Computed values

According to GGA-PBEsol, Pb2CaS3 (P-3m1) has a mean electron effective mass of 0.22 m_e.
According to HISS+SOC, CaB2S4 (Cccm) has a mean electron effective mass of 0.58 m_e.